First-principles data

[BLYP+SOC] Sr2CuO2F2 in I4/mmm: density of states within about 0.2 eV of the Fermi energy = 0.104 states/eV per atom
[r²SCAN] ε-FeSi-type NiSi, -1.2% [001] uniaxial strain: density of states within about 0.2 eV of the Fermi energy = 0.303 states/eV per atom, E_strain = 0.492 meV atom⁻¹, applied uniaxial stress (σ > 0 for tension) = -0.932 GPa
[MS0] V3Mo2Ru in P4/mmm: density of states within about 0.2 eV of the Fermi energy = 0.638 states/eV per atom
[optB88-vdW] NiAs-type SnCu, strained +3% in shear between [0001] and [11-20]: density of states within about 0.2 eV of the Fermi energy = 0.357 states/eV per atom, Fermi velocity averaged over the Fermi surface = 11.32 10⁵ m/s, E_strain = 1.627 meV atom⁻¹, τ = 0.985 GPa
[BEEF-vdW] BaTiMnSb2O in Pmmm: density of states within about 0.2 eV of the Fermi energy = 0.478 states/eV per atom, spin polarization around the Fermi energy = 7.82 %, largest local spin magnetic moment μ_spin = 3.494 μB
[HSE12] Sc3C in P6_3/mcm, in the Sc3O lattice: density of states within about 0.2 eV of the Fermi energy = 0.764 states/eV per atom
[r²SCAN] Co2AlGe in P4/mmm, on the lattice of Co2AlSi: density of states within about 0.2 eV of the Fermi energy = 0.239 states/eV per atom, Fermi velocity averaged over the Fermi surface = 7.212 10⁵ m/s, spin polarization around the Fermi energy = 49.02 %, largest local spin magnetic moment μ_spin = 0.741 μB
[r2SCAN+D3(BJ)] LaAu2ZnAl2 in P-3m1: density of states within about 0.2 eV of the Fermi energy = 0.474 states/eV per atom, direction-averaged Drude plasma frequency = 5.148 eV, ab-plane unscreened plasma frequency = 5.737 eV, Drude plasma energy ħω_p along the c axis = 3.700 eV, orientation-averaged ρλ product = 12.56 10⁻¹⁶ Ω m², basal-plane ρλ = 10.68 10⁻¹⁶ Ω m²
[AM05] Au2CuSbSe4 in I-42m: density of states within about 0.2 eV of the Fermi energy = 0.480 states/eV per atom
[MS0] YPt4CuGa2 in P4/mmm, in the YRh4CuGa2 lattice: density of states within about 0.2 eV of the Fermi energy = 0.534 states/eV per atom
[PBEsol+SOC] Sc4Zr2Al2ON in I4/mmm, in the Sc4Zr2In2ON lattice: density of states within about 0.2 eV of the Fermi energy = 0.672 states/eV per atom
[HISS] Sc2ZrIn in P4/mmm: density of states within about 0.2 eV of the Fermi energy = 0.694 states/eV per atom, Fermi velocity averaged over the Fermi surface = 4.063 10⁵ m/s
[r²SCAN] HfTi3Cu2 in P4mm: density of states within about 0.2 eV of the Fermi energy = 0.499 states/eV per atom, direction-averaged Drude plasma frequency = 3.153 eV, ab-plane unscreened plasma frequency = 3.482 eV, Drude plasma energy ħω_p along the c axis = 2.361 eV, orientation-averaged ρλ product = 18.74 10⁻¹⁶ Ω m², basal-plane ρλ = 15.14 10⁻¹⁶ Ω m²
[HSE] BaNi2Ga2 in I4/mmm: density of states within about 0.2 eV of the Fermi energy = 0.483 states/eV per atom
[r²SCAN] IrCu2Al in I4/mmm: density of states within about 0.2 eV of the Fermi energy = 0.477 states/eV per atom, Fermi velocity averaged over the Fermi surface = 5.546 10⁵ m/s, direction-averaged Drude plasma frequency = 5.960 eV, ab-plane unscreened plasma frequency = 5.739 eV, Drude plasma energy ħω_p along the c axis = 6.381 eV, orientation-averaged ρλ product = 8.847 10⁻¹⁶ Ω m²
[r²SCAN] Mg6AlGe in P4/mmm: density of states within about 0.2 eV of the Fermi energy = 0.400 states/eV per atom
[GGA-PBEsol] TaNb2Au6 in R-3m: density of states within about 0.2 eV of the Fermi energy = 0.294 states/eV per atom
[LDA] LiZn2GaPb in I-4m2: density of states within about 0.2 eV of the Fermi energy = 0.351 states/eV per atom
[EV93] Sr2IrCuN2 in Pmmm, on the lattice of Ca2IrCuN2: density of states within about 0.2 eV of the Fermi energy = 0.322 states/eV per atom
[r²SCAN] TiAu2Zn in P4/mmm: density of states within about 0.2 eV of the Fermi energy = 0.780 states/eV per atom, Fermi velocity averaged over the Fermi surface = 4.848 10⁵ m/s, direction-averaged Drude plasma frequency = 6.182 eV, ab-plane unscreened plasma frequency = 6.556 eV, orientation-averaged ρλ product = 7.904 10⁻¹⁶ Ω m², basal-plane ρλ = 6.645 10⁻¹⁶ Ω m²
[LDA] Pd3Al in I4/mmm: density of states within about 0.2 eV of the Fermi energy = 0.501 states/eV per atom, Fermi velocity averaged over the Fermi surface = 4.928 10⁵ m/s
[PBEsol+SOC] TaVMoCu in F-43m: density of states within about 0.2 eV of the Fermi energy = 1.111 states/eV per atom, largest local spin magnetic moment μ_spin = 0.395 μB, largest single-atom μ_orb (magnitude) = 0.031 μB
[SCAN] L12 TiAl3 in Pm-3m: density of states within about 0.2 eV of the Fermi energy = 0.561 states/eV per atom, Fermi velocity averaged over the Fermi surface = 5.258 10⁵ m/s
[HSE] HfFe5 in F-43m, +3.6% uniaxial strain along [110]: density of states within about 0.2 eV of the Fermi energy = 0.230 states/eV per atom, spin polarization around the Fermi energy = 15.83 %, largest local spin magnetic moment μ_spin = 3.208 μB, E_strain = 11.80 meV atom⁻¹, applied uniaxial stress (σ > 0 for tension) = 7.260 GPa
[GGA-PBEsol] NbO-type WN, +2% (001) biaxial strain, out-of-plane dimension fixed: density of states within about 0.2 eV of the Fermi energy = 0.301 states/eV per atom, direction-averaged Drude plasma frequency = 5.379 eV, ab-plane unscreened plasma frequency = 5.380 eV, Drude plasma energy ħω_p along the c axis = 5.378 eV, orientation-averaged ρλ product = 11.44 10⁻¹⁶ Ω m², basal-plane ρλ = 11.50 10⁻¹⁶ Ω m²
[TASK] RbLiCdF6 in P312 (remark: doubtful: a missing or small moment may come from starting with too little spin, or none): density of states within about 0.2 eV of the Fermi energy = 1.142 states/eV per atom
[GGA-PBEsol] TaMo5 in Cmmm: density of states within about 0.2 eV of the Fermi energy = 0.503 states/eV per atom
[GGA-PBEsol] Ru2TiCN2 in I4/mmm, on the lattice of Hf2TiCN2: density of states within about 0.2 eV of the Fermi energy = 1.077 states/eV per atom, spin polarization around the Fermi energy = -20.40 %, largest local spin magnetic moment μ_spin = 0.691 μB
[optB86b-vdW] NbCoNiAl in F-43m, under 1.5 GPa pressure: density of states within about 0.2 eV of the Fermi energy = 1.009 states/eV per atom, Fermi velocity averaged over the Fermi surface = 2.102 10⁵ m/s, spin polarization around the Fermi energy = -21.76 %, largest local spin magnetic moment μ_spin = 0.486 μB
[AM05] Nb3Ru in Fm-3m, under 15 GPa pressure: density of states within about 0.2 eV of the Fermi energy = 0.500 states/eV per atom, Fermi velocity averaged over the Fermi surface = 5.958 10⁵ m/s
[HSE] Ni2Ga2Al in P-3m1, +0.5% biaxial strain in the (0001) plane: density of states within about 0.2 eV of the Fermi energy = 0.216 states/eV per atom, E_strain = 0.679 meV atom⁻¹, average in-plane normal stress (+ tensile, − compressive) = 1.474 GPa
[LAK] Zr4CuAg in P4/mmm: density of states within about 0.2 eV of the Fermi energy = 0.553 states/eV per atom